- amorphous indium gallium oxide with an atomic In:Ga ratio of 1:5, O atom (bonded to 3 Ga at 1.82 to 1.93 Å), defect-free, quenched sample 8: HSE06 on r2SCAN geometries (remark: such values missed their lab check; a learned potential made the glass) ¹⁷O quadrupolar coupling constant C_Q 5.83 MHz
- amorphous indium gallium oxide with an atomic In:Ga ratio of 2:1, O atom (bonded to 4 In and 1 Ga at 2.22 to 2.39 Å), defect-free, quenched sample 7: HSE06 on r2SCAN geometries (remark: such values missed their lab check; a learned potential made the glass) ¹⁷O quadrupolar coupling constant C_Q 2.24 MHz